Calculated properties

crystal & space group & theory & remark & result \\
\hline
Ca2Au4Al5 & Fmmm & DFT (r2SCAN) & - & spectral width of the hyperbolic regime 0.00 eV; average imaginary part of the interband relative permittivity (800–2500 nm) 39 \\
ordered ScHf$_{1.5}$Ti$_{0.5}$N$_3$ & C2/m & DFT (r2SCAN) & - & density of states at the Fermi level 0.27 per eV per atom \\
barium actinium manganese oxide Ba$_2$Ac$_2$Mn$_4$O$_{11}$ & Cmmm & r²SCAN+U & - & number of electrons in occupied 5p states per Ba atom 5.9; centroid of the occupied Ba 5p PDOS (E$_{VBM}$ = 0) -11.62 eV; number of electrons in occupied 3d states per Mn atom 4.9; centroid of the occupied Mn 3d PDOS (E$_{VBM}$ = 0) -3.93 eV; number of electrons in occupied 6d states per Ac atom 1.1; centroid of the occupied Ac 6d PDOS (E$_{VBM}$ = 0) -3.61 eV \\
strontium silver bismuth antimonide SrAg$_2$BiSb & P4/nmm & r²SCAN+rVV10 & - & average imaginary part of the interband relative permittivity (800–2500 nm) 13 \\
tantalum aluminum carbide Ta$_2$Al$_4$C$_5$ & R$\bar{3}$m & DFT (r2SCAN) & - & atomic volume 11.2 Å3/atom \\
Cs2LaCeS4 & P-3m1 & r²SCAN+rVV10 & - & enthalpy of formation -2.16 eV per atom \\
RhCu2Sn4 & R-3m & DFT (r2SCAN) & - & number of electrons in occupied 5p states per Sn atom 2.6; occupied Sn 5p band center relative to the Fermi level -3.51 eV \\
Fe$_2$Ni$_9$Zn intermetallic & P4/mmm & DFT (r2SCAN) & - & mean atoms-in-molecules (AIM) charge on Fe 0.52 e; mean atoms-in-molecules (AIM) charge on Ni -0.15 e; mean atoms-in-molecules (AIM) charge on Zn 0.31 e \\
V$_6$WAl intermetallic & Amm2 & DFT (r2SCAN) & - & mean atoms-in-molecules (AIM) basin volume for V 12.5 Å3; mean atoms-in-molecules (AIM) basin volume for W 21.5 Å3; mean atoms-in-molecules (AIM) basin volume for Al 13.7 Å3 \\
thallium samarium dysprosium sulfide Tl$_4$SmDy$_3$S$_8$ & R$\bar{3}$m & hybrid DFT (HSE06) & 4f levels left out & calculated E$_g$ 2.03 eV \\
RbGeSbSe$_3$ & P2$_1$/m & r²SCAN+rVV10 & - & centroid of the occupied Sb 5s PDOS (E$_{VBM}$ = 0) -8.14 eV; number of electrons in occupied 5p states per Sb atom 2.4; number of electrons in occupied 4p states per Se atom 4.6; centroid of the occupied Se 4p PDOS (E$_{VBM}$ = 0) -2.64 eV \\
rubidium lead oxide Rb$_4$PbO$_3$ & Pbca & r²SCAN + SOC & - & spin-splitting energy ΔE (VB) 0.00 meV; spin-splitting coefficient α$_{VB}$ 0.00 eV Å; conduction-electron spin splitting 0.00 meV; conduction-band spin-splitting coefficient α 0.00 eV Å \\
Co$_3$Al$_4$ intermetallic & R$\bar{3}$m & DFT (r2SCAN) & - & 3d-projected local density of states at the Fermi level per eV per cobalt atom 0.47; 3p-projected local density of states at the Fermi level per eV per aluminum atom 0.14 \\
SrAuAl$_4$ intermetallic & Cmcm & DFT (r2SCAN) & - & DOS(E$_F$) (with SOC) 0.27 per eV per atom \\
C$_6$H$_6$S$_6$ & P2$_1$/c & r²SCAN+rVV10 & - & hole mass 2° off the a-axis 3.6 m_0; hole eff. mass (b direction) 3.7 m_0; hole eff. mass (2° from ab-plane normal) 29 m_0 \\
InCeSiS$_4$ & P$\bar{1}$ & r²SCAN+rVV10 & - & mean atoms-in-molecules (AIM) charge on Ce 1.91 e; mean atoms-in-molecules (AIM) charge on In 0.76 e; mean atoms-in-molecules (AIM) charge on Si 2.69 e; mean atoms-in-molecules (AIM) charge on S -1.34 e \\
Au$_2$CsAsS$_4$ & I222 & r²SCAN+rVV10 & - & mean atoms-in-molecules (AIM) charge on Cs 0.84 e; mean atoms-in-molecules (AIM) charge on Au 0.12 e; mean atoms-in-molecules (AIM) charge on As 1.13 e; mean atoms-in-molecules (AIM) charge on S -0.55 e \\
barium scandium silicide BaScSi & P4/nmm & DFT (r2SCAN) & - & resistivity–mean free path product along the worst axis 39.5 ×10⁻¹⁶ Ω m²; spin polarisation of the current 21 % \\
NaB$_4$O$_8$H$_5$F$_2$ & P$\bar{1}$ & hybrid DFT (HSE06) & - & calculated smallest valence-to-conduction band separation at the same k-point 8.17 eV; calculated energy gap including spin-orbit interaction 8.14 eV \\
VPd$_9$Ag$_2$ intermetallic & P4/mmm & DFT (r2SCAN) & - & closest Pd–Pd contact distance 2.71 angstrom; NN V–Pd separation 2.71 angstrom; NN Pd–Ag separation 2.77 angstrom \\
CsNaMoBr6 & P312 & hybrid DFT (HSE06) & - & calculated smallest valence-to-conduction band separation at the same k-point 1.43 eV \\
GaPO$_4$ & Cc & DFT (r2SCAN) & - & density of states effective mass for electrons 0.50 m_0; N$_C$ (300 K) 9e+18 cm^-3; energy distance from the lowest conduction band to the next 2.61 eV; hole mass 8.7 m_0; effective hole mass for density of states calculations 18 m_0; effective density of states in the valence band at 300 K 1.9e+21 cm^-3 \\
CaRhSn intermetallic & P4/nmm & DFT (r2SCAN) & - & resistivity–mean free path product along the worst axis 22.9 ×10⁻¹⁶ Ω m² \\
C$_7$H$_9$FO$_2$ & C2/c & r²SCAN+rVV10 & - & effective mass of electrons 2.20 m_0 \\